{"formula": "clean TiN(100)", "case": "O atom (bonded to Ti of the surface) of adsorbed atomic O, coverage 0.86 per nm²", "xc": "RPBE ΔSCF on r2SCAN+rVV10 geometries", "remark": "its lab check passed, but had no case like this; a bond of the surface opens", "O 1s BE (vs. E_F, one-point calibration to experiment) [eV]": 528.99}
{"formula": "gas-phase dissociative ionization e⁻ + Si(nPr)Cl → Si(nPr) + Cl⁺ + 2 e⁻", "xc": "CCSD(T)//ωB97X-D3(BJ)", "remark": "not checked against measurements", "thermochemical onset at 0 K [eV]": 17.39}
{"formula": "ZnO in the NaCl (B1) structure containing 8.33% lithium and 8.33% gallium on the metal sites", "case": "stress-free, one quasi-random Zn40Li4Ga4O48 cell", "xc": "DFT (r2SCAN)", "remark": "not checked against measurements", "lattice constant a [Å]": 4.248}
{"formula": "dissociation of adsorbed CoF2 into adsorbed CoF and F on the Co/Si-terminated CoSi(100) surface", "xc": "rev-vdW-DF2", "remark": "this method missed its lab check; no saddle, as the path falls straight to the products", "peak energy of the proposed reaction pathway with respect to the adsorbed reactant [eV]": 0.02}